Simulation summary

Q: What does r²SCAN+rVV10 with HSE06 band edges give for interstitial H (H_{i}) in LaSbS2Br2 in P21/c?
A: The ZPL of the conduction-band-to-defect transition (initial charge state 0) is 1.57 eV and the relaxation energy E_rel (electron capture, initial charge 0) is 1.43 eV.

Q: What does r²SCAN with HSE06 band edges give for a Ta-on-Lu antisite defect (Ta_{Lu}) in lutetium tantalate (LuTaO4) in I41/a (remark: further charges may be stable)?
A: The FWHM at room temperature of the luminescence from hole capture by a centre of charge +1 is 0.64 eV.

Task: estimate the r²SCAN+rVV10 result for the (010) surface of HgZn2Se3 in Cc (ending in HgZnSe over Se).
Answer: change in distance of the outermost Hg atoms from the slab midplane on relaxation -0.48 angstrom, change in distance of the outermost Zn atoms from the slab midplane on relaxation -0.56 angstrom and change in distance of the outermost Se atoms from the slab midplane on relaxation 0.14 angstrom

Task: estimate the r2SCAN result for a dilute Pt solute in fcc Ir in Fm-3m (remark: it replaces Ir).
Answer: E_sol relative to the pure solute element 0.26 eV, solution energy at the solubility limit 0.26 eV, solute relaxation volume 1.0 Å³ per solute atom and strongest solute–vacancy binding energy among neighboring sites 0.14 eV

Q: What does r²SCAN with HSE06 band edges give for O vacancy in Sr2GaNbO6 in I4/m (site 4e at 0 0 0.25) (remark: further charges may be stable)?
A: The (+2/0) transition level above the valence band is 3.49 eV, the (+2/0) transition level below the conduction band is 1.47 eV, the acceptor ionization energy (0/−1) is 4.16 eV, the (0/−1) acceptor level below the conduction band is 0.79 eV, the (−1/−2) double acceptor level above the valence band is 4.47 eV and the (−1/−2) double acceptor level below the conduction band is 0.48 eV.

Q: What does r²SCAN+rVV10 give for TlH2SI in Pmma?
A: The theoretical monolayer bandgap Eg is 2.90 eV and the theoretical single-layer band gap including spin-orbit interaction is 2.42 eV.

Task: estimate the r²SCAN+rVV10 with HSE06 band edges result for interstitial H (H_{i}) in InGeSe in R-3m (in the growth that favours it most).
Answer: ΔHf (EF = E_VBM + Eg/2) 1.72 eV

Q: What does r²SCAN with HSE06 band edges give for a P vacancy defect (v_{P}) in MgBeSi2P4 in I-4 (in the growth that favours it most) (remark: further charges may be stable)?
A: The ΔHf (EF = E_VBM + Eg/2) is 2.10 eV.

Task: estimate the PBE0 result for Si at the In position paired with Al at the In position (Si_{In}–Al_{In}) in c-indium oxide (remark: the host may rearrange around Al_In–Si_In(+3)).
Answer: (+3/+2) triple donor level above the valence band 0.60 eV

When ZnSe (F-43m) is measured, the ionisation energy is 6.82 eV (vacuum-cleaved surface).
Q: What does HSE06 give for the (11-20) surface of 6H-ZnSe in P63mc (ending in ZnSe over ZnSe, from the bulk band edges)?
A: The valence band maximum below the vacuum level is 6.29 eV.

Q: What does HSE06 give for a Ca vacancy defect (v_{Ca}) in takedaite (calcium orthoborate)?
A: The (0/−2) transition level above the valence band is 1.16 eV and the (0/−2) transition level below the conduction band is 5.60 eV.

Q: What does r²SCAN+rVV10 give for a chemically disordered alloy of Bi2Te2.267Se0.733 in R-3m?
A: The formation energy per atom is -0.30 eV atom⁻¹.

Q: What does r²SCAN+rVV10 give for the (2 0 -1) face of ordered AgInSe1.5S0.5 in C2 (top layer Se, then In, Se and In, from the bulk band edges)?
A: The conduction band minimum below the vacuum level is 5.18 eV.

Q: What does r2SCAN give for the (1 1 1) face of half-Heusler ZrRhBi (top layer Zr, then Rh, from the bulk band edges)?
A: The valence band maximum below the vacuum level is 3.61 eV.

Task: estimate the HSE06 result for Zr at the Al position paired with N at the O position (Zr_{Al}–N_{O}) in alpha-alumina (remark: N_O–Zr_Al(+4) may not be converged; the host may rearrange around N_O–Zr_Al(+4); shallow levels aren't counted).
Answer: highest stable charge state q_max 4 e

Task: estimate the r2SCAN result for Ti2Ir2BiAs in Pm.
Answer: shortest Ti–Ir bond length 2.48 angstrom, shortest Ir–As bond length 2.52 angstrom and shortest Ir–Bi bond length 2.66 angstrom